[r2SCAN] defect complex of W_Ga and H near the interface of amorphous SiO2 on amorphous InGaZnO4, 6.1 Å from interface 1 on the amorphous InGaZnO4 side (remark: one site in one model; includes a wider rearrangement of the stack; not checked against measurements): E_bind of H (isolated-atom reference, positive = stable against loss of the atom), same charge +2 with and without the atom = 2.47 eV
[HISS] N dangling bond (backed by two Ga and one Al) with added H near the interface of SiO2 on the polar faces of Al0.25Ga0.75N, 1.1 Å deep in Al0.25Ga0.75N, interface 2, N-face (000-1) Al0.25Ga0.75N/SiO2 (remark: one site in one model; a lower structure may be missing; not checked against measurements): E_bind of H (isolated-atom reference, positive = stable against loss of the atom), same charge 0 with and without the atom = 4.99 eV, H binding energy Eb (free-atom reference, EF at the Al0.25Ga0.75N VBM, positive = bound) = 4.99 eV, energy released on binding a free H atom with the Fermi level in the middle of the Al0.25Ga0.75N band gap = 4.90 eV, energy cost of removing the bound H as a free atom with EF at the conduction band edge of Al0.25Ga0.75N = 2.60 eV